DFT results

crystal & case & functional & ionization energy [eV] \\
\hline
orthorhombic cadmium diphosphide & (010) surface, 5.5 Å thick film & HSE06@PBE & 4.84 \\